DFT results

Interstitial Co in monoclinic HfO2 (P21/c) (net spin 1 μB at charge -2 and 0 μB at charge -3) was studied in DFT-r2SCAN (remark: one charge is never the lowest (negative U); may be a broken-symmetry spin state; the host also self-traps holes; such values missed their lab check), where its 0 K emission peak width (FWHM) for capture of a VBM hole by the -3 charge state equals 0.45 eV.

The Os_Si defect in β-Si₃N₄ (P6₃/m, hexagonal) (N↑ − N↓ equivalent to 0 μB at q = 0 and 1 μB at q = -1) was studied in HISS (remark: such values missed their lab check), where its PL band width W(0 K) for electron capture by the 0 state equals 0.52 eV and its 0 K emission peak width (FWHM) for capture of a VBM hole by the -1 charge state equals 0.53 eV.

Within DD-r2SCAN, the Mn_Si defect in 4H-SiC (at the k site of Si, total magnetic moment 3 μ_B for q = 0 and 4 μ_B for q = -1) (remark: such values missed their lab check) is found to have a PL band width W(0 K) for electron capture by the 0 state of 0.42 eV and a 0 K emission peak width (FWHM) for capture of a VBM hole by the -1 charge state of 0.37 eV.

The Cd_Ga–V_N pair in wurtzite GaN (P6₃mc, hexagonal) (N↑ − N↓ equivalent to 1 μB at q = +1 and 0 μB at q = 0) was studied in DFT-HSE06 (remark: one charge is never the lowest (negative U); such values missed their lab check), where its PL band width W(0 K) for electron capture by the +1 state equals 0.40 eV.

A vacancy of Si in Si2N2O (Cmc21) (net spin 1 μB at charge -1 and 0 μB at charge -2, in a metastable form at charge -1) was studied in DFT-r2SCAN (remark: one charge is never the lowest (negative U); such values missed their lab check), where its PL band width W(0 K) for electron capture by the -1 state equals 0.69 eV and its 0 K emission peak width (FWHM) for capture of a VBM hole by the -2 charge state equals 0.45 eV.

The F_O defect in low quartz (SiO₂) (total spin moment of 1 μB in the 0 charge state and 0 μB in the -1 charge state, with a metastable structure in the -1 charge state) was studied in HISS (remark: one charge is never the lowest (negative U); such values missed their lab check), where its 0 K emission peak width (FWHM) for capture of a VBM hole by the -1 charge state equals 0.71 eV.

Within DFT-HSE06, the As_Si–Cᵢ pair in diamond cubic Si (Fd-3m, cubic) (total spin moment of 0 μB in the +1 charge state and 1 μB in the 0 charge state, with a metastable structure in the 0 charge state) (remark: such values missed their lab check) is found to have a PL band width W(0 K) for electron capture by the +1 state of 0.04 eV and a 0 K emission peak width (FWHM) for capture of a VBM hole by the 0 charge state of 0.15 eV.

The V_Ge defect in zinc-blende Si₀.₅Ge₀.₅ (ordered alloy, total magnetic moment 0 μB for q = 0 and 1 μB for q = -1) was studied in DD-r2SCAN (remark: the same atoms are lower as another defect; the spin is unsure; such values missed their lab check), where its PL band width W(0 K) for electron capture by the 0 state equals 0.11 eV and its 0 K emission peak width (FWHM) for capture of a VBM hole by the -1 charge state equals 0.07 eV.

The Co_Ga defect in InGaZnO₄ (P2/m, monoclinic) (ordered cations, spin moment of 4 μB in the 0 charge state and 3 μB in the -1 charge state) was studied in DD-r2SCAN (remark: such values missed their lab check), where its 0 K emission peak width (FWHM) for capture of a VBM hole by the -1 charge state equals 0.51 eV.

The Pt_Hf defect in ordered Hf₀.₅Zr₀.₅O₂ (Pc, monoclinic) (N↑ − N↓ equivalent to 1 μB at q = -5 and 0 μB at q = -6) was studied in HISS (remark: it has rearranged away from the named sites; one charge is never the lowest (negative U); an unsure charge correction; the host also self-traps holes; such values missed their lab check), where its 0 K emission peak width (FWHM) for capture of a VBM hole by the -6 charge state equals 0.47 eV.

The Ni_Ga defect in zinc-blende GaAs (N↑ − N↓ equivalent to 3 μB at q = 0 and 2 μB at q = -1) was studied in DD-r2SCAN (remark: such values missed their lab check), where its PL band width W(0 K) for electron capture by the 0 state equals 0.11 eV.

The Sb_Al defect in alpha-Al₂O₃ (N↑ − N↓ equivalent to 0 μB at q = +2 and 1 μB at q = +1) was studied in DD-r2SCAN (remark: one charge is never the lowest (negative U); such values missed their lab check), where its PL band width W(0 K) for electron capture by the +2 state equals 0.85 eV and its 0 K emission peak width (FWHM) for capture of a VBM hole by the +1 charge state equals 0.80 eV.

The Ge_N defect in wurtzite AlN (P6₃mc, hexagonal) (N↑ − N↓ equivalent to 2 μB at q = +1 and 1 μB at q = 0) was studied in DFT-r2SCAN (remark: such values missed their lab check), where its PL band width W(0 K) for electron capture by the +1 state equals 0.50 eV and its 0 K emission peak width (FWHM) for capture of a VBM hole by the 0 charge state equals 0.46 eV.

Substitutional Tc on the Ga site in GaP (net spin 1 μB at charge +1 and 0 μB at charge 0) was studied in DFT-r2SCAN (remark: such values missed their lab check), where its PL band width W(0 K) for electron capture by the +1 state equals 0.12 eV.

The Os_Zr defect in monoclinic ZrO₂ (P2₁/c, monoclinic) (total spin moment of 0 μB in the -2 charge state and 1 μB in the -3 charge state, with a metastable structure in the -2 charge state) was studied in DFT-HSE06 (remark: a lower electronic state was found; one charge is never the lowest (negative U); such values missed their lab check), where its PL band width W(0 K) for electron capture by the -2 state equals 0.50 eV.

The Pt_Ga defect in beta-Ga₂O₃ (Ga site, CN = 6 (O), d_avg = 2.00 Å, M = 1 μB (q = 0), 0 μB (q = -1)) was studied in DFT-r2SCAN (remark: one charge would lose its carrier to a band; the host also self-traps holes; such values missed their lab check), where its 0 K emission peak width (FWHM) for capture of a VBM hole by the -1 charge state equals 0.54 eV.